Computed values

At the r2SCAN molecular dynamics level, the O knock-on in InGaZnO4 (IGZO) (layered Ga/Zn-ordered phase, b < a < c, coordinated to 1 Ga + 3 In, 182 atoms, T = 0 K, direction about 3° from [001] at 56° to the closest bond, passing 1.7 Å from the O atom 4.5 Å along the path, one run at 15.7 eV recoil) shows a final PKA displacement of 5.4 Å.